Computed values

With r2SCAN meta-GGA, we obtain for CsRb [P4/mmm] (+1% biaxial strain in the (100) plane) an electronic DOS in a window of about ±0.2 eV centered on the Fermi energy of 0.887 states/eV per atom and an average Fermi velocity of 5.059 10⁵ m/s.
Calculations on TiVN2 [Pmm2] (+1% biaxial strain in the (010) plane) with LAK yield an electronic DOS in a window of about ±0.2 eV centered on the Fermi energy of 0.788 states/eV per atom, an average Fermi velocity of 2.031 10⁵ m/s, an E_strain of 3.772 meV per atom and a half-trace of the in-plane stress tensor (compression negative) of 6.742 GPa.
With r2SCAN meta-GGA, we obtain for AuCuSn8 [C222] (+1% uniaxial strain along [100]) (remark: doubtful) an electronic DOS in a window of about ±0.2 eV centered on the Fermi energy of 0.426 states/eV per atom.
With DFT (PBEsol), we obtain for CoSe [P63/mmc] (at 2 GPa) an electronic DOS in a window of about ±0.2 eV centered on the Fermi energy of 0.898 states/eV per atom and an average Fermi velocity of 3.274 10⁵ m/s.
With DFT (PBE), we obtain for Li3BIn [Pm-3m] (on the lattice of Sc3BIn) an electronic DOS in a window of about ±0.2 eV centered on the Fermi energy of 0.711 states/eV per atom.
Calculations on Sb2Se [P4/nmm] with PBE+D3(BJ) yield an electronic DOS in a window of about ±0.2 eV centered on the Fermi energy of 0.426 states/eV per atom, an elastic stiffness coefficient c11 of 100.9 GPa, an elastic stiffness coefficient c12 of 25.21 GPa, an elastic stiffness coefficient c13 of 20.98 GPa, an elastic stiffness coefficient c33 of 36.35 GPa and an elastic stiffness coefficient c44 of -4.47 GPa.
Calculations on Cd2AgIn [F-43m] with vdW-DF-cx yield an electronic DOS in a window of about ±0.2 eV centered on the Fermi energy of 0.369 states/eV per atom and an average Fermi velocity of 12.79 10⁵ m/s.
With DFT-LDA, we obtain for MgCu2-type BaPd2 (+2.4% biaxial strain in the (001) plane) (remark: doubtful) an electronic DOS in a window of about ±0.2 eV centered on the Fermi energy of 0.233 states/eV per atom.
Calculations on a sheet of Re2S2SeTe with DFT (PBE) yield an electronic DOS in a window of about ±0.2 eV centered on the Fermi energy of 0.247 states/eV per atom.
Calculations on RuNiBi2 [P-3m1] (-0.8% biaxial strain in the (0001) plane) with vdW-DF2 yield an electronic DOS in a window of about ±0.2 eV centered on the Fermi energy of 0.882 states/eV per atom, an E_strain of 0.901 meV per atom and a half-trace of the in-plane stress tensor (compression negative) of -0.870 GPa.
With r2SCAN meta-GGA, we obtain for PtNiSi2 [Pmc21] an electronic DOS in a window of about ±0.2 eV centered on the Fermi energy of 0.227 states/eV per atom.
Calculations on FeSb2 [I4/mcm] with r2SCAN meta-GGA (remark: not the ground state) yield an electronic DOS in a window of about ±0.2 eV centered on the Fermi energy of 0.484 states/eV per atom, a degree of spin polarisation around EF of -14.23 % and a largest single-site spin moment (m_max) of 2.604 μ_B.
With DFT-LDA, we obtain for Mo2Ni [P-3m1] (on the lattice of Ru2Ni) an electronic DOS in a window of about ±0.2 eV centered on the Fermi energy of 0.926 states/eV per atom and an average Fermi velocity of 4.110 10⁵ m/s.
With WC, we obtain for LiAu [Pm-3m] (on the lattice of LiHg) an electronic DOS in a window of about ±0.2 eV centered on the Fermi energy of 0.223 states/eV per atom and an average Fermi velocity of 10.87 10⁵ m/s.
With DFT (PBE), we obtain for marcasite-type CoAs2 (+2% uniaxial strain along [100], other dimensions held) an electronic DOS in a window of about ±0.2 eV centered on the Fermi energy of 0.358 states/eV per atom, an E_strain of 4.734 meV per atom and a uniaxial normal stress (compression negative) of 4.881 GPa.
With TPSS, we obtain for NbMoN2 [P-3m1] (-3% uniaxial strain along [0001]) an electronic DOS in a window of about ±0.2 eV centered on the Fermi energy of 0.379 states/eV per atom.